With r2SCAN + transition-state theory, we obtain for H interstitial defect in amorphous InGaZnO4, cooling rate = 270 K/ps (sample #4, 168 atoms) (remark: a learned potential made the glass; the activation energy is too high, to judge by measurements) an activation energy of diffusion for the defect in the +1 charge state, 100–400 °C of 1.32 eV and a log10 of the diffusion pre-exponential factor D_0 in cm²/s, charge state +1, 100 to 400 °C of -2.0.